Computed values

Formula; Space group; System; Functional; Intragrain lattice thermal conductivity along a for a grain size of 100 nm [W/m·K]; Grain-interior phonon thermal conductivity parallel to b at 100 nm grain size [W/m·K]; Grain-interior phonon thermal conductivity parallel to c at 100 nm grain size [W/m·K]
Co₂(OH)₃Br; C2/m; at 300 K; r²SCAN+U; 4.2; 2.8; 3.7
SrHg₂O₂Cl₂; P2₁/c; at 600 K; DFT (r2SCAN); 0.63; 0.59; 0.56
BaEr₂Se₄; Pnma; at 300 K; r²SCAN+rVV10; 1.2; 2.8; 1.3
Ba₄Fe₂S₄I₅; I4/m; at 600 K; r²SCAN+rVV10; 0.42; 0.42; 0.59